Calculated properties

| Crystal | Symmetry | System | Theory | Result |
|---|---|---|---|---|
| CoMn3O4 | Pm | - | HSE06 | volume 13 Å³ per atom |
| Ca$_3$Bi$_2$Sb | P6$_3$/mcm | - | r²SCAN | volume 34 Å³ per atom |
| Sn$_2$TaO$_2$F$_5$ | P-1 | - | the learned potential PET-MAD, at its own relaxed structure and not DFT's | volume, as a learned potential alone relaxes it 19.55 Å³ per atom; formation energy, as a learned potential alone relaxes it -2.695 eV per atom; energy above rivals, as a learned potential alone relaxes it 48 meV per atom |
| RhTl | P63/mmc | no spin | r²SCAN | density 12.46 g/cm³; cohesive energy 3.58 eV/atom; states at Fermi level 0.63 per eV per atom |
| MnFeGe | P4/nmm | - | PBE | largest atomic moment 2.79 μB; magnetisation 1.42 T; size of the spin polarisation at Fermi level 74 %; lead of parallel spins over the best other order 78 meV per magnetic atom |
| Cr$_2$SeS$_2$ | P-1 | - | r²SCAN | net moment 0.0 μB per atom |
| LiTiAl$_2$ | I4/mmm | - | r²SCAN | density 2.83 g/cm³; cohesive energy 3.50 eV/atom; states at Fermi level 0.51 per eV per atom |
| MgZrNi2Sb2 | I-42d | - | HSE06 | computed least direct gap 0.41 eV |